Simulation summary

LAK on r2SCAN geometries gives an O atom (neighbours Zn at 1.90 Å (which has 4 O), In at 2.03 Å (4 O), In at 2.05 Å (5 O); 2.44 Å from the defect) at an O vacancy (charge +1; the missing O was bonded to 3 In; nearest metals In at 2.2 Å, In at 2.3 Å, In at 3.0 Å, Zn at 3.2 Å and In at 3.7 Å) in underdense amorphous InGaZnO<sub>4</sub> of density 4.75 g/cm³ (remark: not checked against measurements; a learned potential made the glass; this form is never the stable one in HSE06) an isotropic ¹⁷O hyperfine coupling of -78.9 MHz, a principal ¹⁷O hyperfine value (smallest in size) of -70.6 MHz, a principal ¹⁷O hyperfine value (middle in size) of -71.5 MHz and a principal ¹⁷O hyperfine value (largest in size) of -94.7 MHz.